First-principles data

formula & case & functional & remark & stable charge across the gap of amorphous InGaZnO4 [e] \\
\hline
an O vacancy with added H and F near the interface of amorphous SiO2 on amorphous InGaZnO4 (model 2) & 0.5 Å into the amorphous InGaZnO4 from interface 2 & DFT-r2SCAN & one site in one model; shallow levels aren't counted & 2 \\
V_O + H near the interface of a-Al₂O₃ on a-InGaZnO₄ & 2.0 Å into the amorphous Al2O3 from interface 1 & DFT-r2SCAN & one site in one model; shallow levels aren't counted; the passivant doesn't stay bonded at the defect; includes a wider rearrangement of the stack; its depth differs with its charge & 3 \\